Simulation summary

Task: estimate the DFT-r2SCAN result for B3N2P (C222).
Answer: hole mass (harmonic mean over directions) 0.383 m_e

Q: What does DFT-PBEsol give for BaSeI (Immm) (remark: doubtful)?
A: The hole mass (harmonic mean over directions) is 1.900 m_e.